Simulation summary

LAK ΔSCF on r2SCAN geometries predicts that a Ga atom (with a share of the trapped electrons; neighbours O at 1.85, 1.86 and 1.95 Å; nearest metal In at 2.62 Å; 1.54 Å from the defect) at an O vacancy (charge 0; the missing O was bonded to 2 In and 1 Ga; nearest metals Ga at 1.5 Å, In at 1.8 Å, In at 2.4 Å, Zn at 3.2 Å and Zn at 3.2 Å) in amorphous InGaZnO₄ quenched at 3 K/ps (remark: not checked against measurements; a learned potential made the glass) has a core-level Ga 2p binding-energy shift (relative to its element's mean in the defect-free film) of -0.38 eV.